Calculated properties

| compound | case | method | remark | quadrupole coupling eQVzz/h of ⁷³Ge [MHz] | net spin on the atom (in its Voronoi cell) [electrons] |
|---|---|---|---|---|---|
| rutile germanium(IV) oxide | O vacancy, charge +1, spin 1/2, about C2v symmetry, nucleus: Ge with 6 O at 1.87 to 1.91 Å, 3.42 Å from the atom with the most spin, mean of 4 alike | PBEsol on HSE06 geometries | this charge is never the stable one | 15.3 | 0.005 |